crystal	symmetry	case	method	average volume per atom [Å³/atom]
LaNiSn2	Cmcm	-0.8% biaxial strain parallel to (001)	PET-OMat-S (machine-learned potential)	24